Simulation summary

Within r2SCAN+rVV10//rev-vdW-DF2, SiH3CH3 adsorbed on Si-terminated NbSi2(10-12) precovered with 5.2 I per nm² (1.53 nm² cell) (remark: the same calculation in rev-vdW-DF2 missed its lab check on clean surfaces; the surface itself rearranges; an adsorbed state may be short-lived; it binds differently on the clean surface) is found to have a shift in adsorption energy vs. the clean surface (positive if weaker) of 0.50 eV.
HI adsorbed on Al/Ni-terminated NiAl(110) precovered with 7.5 I per nm² (0.94 nm² cell) was studied in optB88-vdW//rev-vdW-DF2 (remark: the same calculation in rev-vdW-DF2 missed its lab check on clean surfaces; an adsorbed state may be short-lived; it binds differently on the clean surface), where its shift in adsorption energy vs. the clean surface (positive if weaker) equals 0.04 eV.